Q: What does r2SCAN meta-GGA give for monoclinic Ba$_{3}$ZnHgP$_{4}$ (#8)?
A: The enthalpy of mixing ΔH$_{mix}$ from the C2/m end members Ba$_{3}$Zn$_{2}$P$_{4}$ and Ba$_{3}$Hg$_{2}$P$_{4}$ is 11.84 meV atom⁻¹.